| crystal | symmetry | functional | cell volume per atom [Å³/atom] |
|---|---|---|---|
| Zn3SbI3 | No. 6 | SG4 | 33.4 |